First-principles data

Formula	Symmetry	System	Method	d(H–Hf) at the defect (96-atom host supercell, 1 k-point) [Å]	d(F–H) at the defect (96-atom host supercell, 1 k-point) [Å]
HfZrO4 (hafnium zirconium oxide)	Pc, No. 7	hydrogen–fluorine defect pair (H_i–F_O), polar orthorhombic phase, Hf and Zr in alternate (001) planes, charge 0, at a 3-fold site of O, C1 symmetry	HSE06 at r2SCAN's lattice	1.973	2.055